Calculated properties

## monoclinic ZrO2 (P21/c), Se on O's site, charge +3, spin 1/2, on the O site with 3 Zr at a mean 2.09 Å, about C1 symmetry, nucleus: Zr with 7 O at 2.03 to 2.30 Å and 1 Se at 3.54 Å, 3.54 Å from the atom with the most spin
HSE06 hybrid DFT results
remark: this charge is never the stable one; the isotropic part lacks core polarization
anisotropic component (A∥ − A_iso)/2 of the ⁹¹Zr hyperfine tensor: -1.39 MHz

## HfZrO4 (Pc), Sr on Hf's site next to W on Hf's site, polar orthorhombic phase, Hf and Zr in alternate (001) planes, charge +1, spin 1/2, about C1 symmetry, nucleus: Zr with 7 O at 2.02 to 2.33 Å, 2.1 Å from the atom with the most spin
HSE06 hybrid DFT results
remark: this charge is never the stable one; the isotropic part lacks core polarization
anisotropic component (A∥ − A_iso)/2 of the ⁹¹Zr hyperfine tensor: 0.87 MHz